Computed values

- Cs2NiF6 (cesium hexafluoronickelate(IV)) (Fm-3m), n-type conduction: HSE06 + SOC (remark: The electrons are so heavy that they may hop rather than move in bands, which the calculation assumes) Seebeck coefficient at 600 K (doping 1e+18 per cm³) -814 μV/K, Seebeck coefficient at 600 K (doping 1e+19 per cm³) -616 μV/K, Seebeck coefficient at 600 K (doping 1e+20 per cm³) -417 μV/K, Seebeck coefficient at 600 K (doping 1e+21 per cm³) -217 μV/K